Calculated properties

r²SCAN predicts that CaRuO₄ in P1̄, triclinic has a bulk elastic modulus of 84 GPa. r²SCAN gives ErZn₁₂ in I4/mmm, tetragonal a bulk elastic modulus of 97 GPa. r²SCAN gives Mg₂HgCdSe₄ in I4̄2m, tetragonal a bulk elastic modulus of 50 GPa. r²SCAN predicts that HfCrSi in Pnma (no spin) has a bulk elastic modulus of 188 GPa.